Simulation summary

[TASK] CuAgCdSnSe4 [I-4]: hole mass (harmonic mean over directions) = 0.210 m_e
[r²SCAN+rVV10] SrTiF6 [R-3m]: hole mass (harmonic mean over directions) = 2.757 m_e